Calculated properties

compound; space group; case; functional; remark; result
Er5Ge3C; P63/mcm; -; r2SCAN, for the best-conducting or the mean polarisation; above a zero of ε1 at 0.77 eV that is too damped to count; energy of the first plasmon for the polarisation of highest conductivity or averaged over polarisations 15.70 eV
Na4PbBi3; Pmma; (0 1 0) surface; r2SCAN+rVV10; -; surface energy γ 0.50 J/m2
Ni4AlGe3; R3; -; r2SCAN; -; bulk modulus K 161 GPa
ZrTaN; P4/nmm; -; linear response in r2SCAN; -; electron-phonon mass enhancement parameter λ at the r2SCAN level 0.52